Calculated properties

| compound | space group | case | theory | result |
|---|---|---|---|---|
| Ge3Si3C2 | Cm | - | hybrid DFT (HSE06) | atomic volume 15.4 Å3/atom |
| Ga2AlBN4 | P-42m | -0.75% (001) biaxial strain | MS2 | E_strained − E_unstrained 1.306 meV atom⁻¹; average in-plane stress (σ_xx + σ_yy)/2 (tensile > 0) -2.712 GPa |